Compound	Space group	Case	Method	V/N [Å³ per atom]
monoclinic hafnium zirconium boride (HfZr₂B₂)	C2/m	-	HSE06	16.8
tetragonal barium manganese gallium germanide (BaMnGa₂Ge)	P4/mmm	biaxially strained by -1.2% in the (100) plane	AM05	19.8